## GaN:La (8.33 cat%), layered hexagonal structure with the layers fixed flat, film constrained in plane to the (0001) net of the wurtzite phase, equibiaxial strain -1%, alloy modeled by one Ga44La4N48 SQS
r2SCAN+rVV10 results
effective coordination number of Ga: 3.2
d_mean(Ga), bond length: 1.865 Å
effective coordination number of La: 3.6
d_mean(La), bond length: 2.299 Å
effective coordination number of N: 3.0
d_mean(N), bond length: 1.865 Å

## gallium and tantalum co-doped Hf0.5Zr0.5O2, monoclinic P21/c polymorph, 3.12% and 3.12% of cation sites respectively, fully relaxed, single Hf15Zr15GaTaO64 SQS
r2SCAN+rVV10 results
effective coordination number of Ga: 5.7
d_mean(Ga), bond length: 2.024 Å
effective coordination number of Hf: 6.7
d_mean(Hf), bond length: 2.127 Å
effective coordination number of Zr: 6.7
d_mean(Zr), bond length: 2.136 Å

## Mg/Zr co-substituted GaN in the layered hexagonal phase, kept flat, with cation-site fractions of 25% and 25%, respectively, fully relaxed, single Ga24Mg12Zr12N48 SQS
r2SCAN+rVV10 results
effective coordination number of Ga: 3.9
d_mean(Ga), bond length: 1.996 Å
effective coordination number of Mg: 4.5
d_mean(Mg), bond length: 2.135 Å
effective coordination number of Zr: 4.5
d_mean(Zr), bond length: 2.112 Å

## ZrO2 (polar orthorhombic, No. 29) doped with Ga and Ta on 3.12% and 3.12% of the cation sites respectively, fully relaxed, single Zr30GaTaO64 SQS
r2SCAN+rVV10 results
effective coordination number of Ga: 5.5
d_mean(Ga), bond length: 2.018 Å
effective coordination number of Zr: 6.7
d_mean(Zr), bond length: 2.143 Å
effective coordination number of Ta: 6.5
d_mean(Ta), bond length: 2.041 Å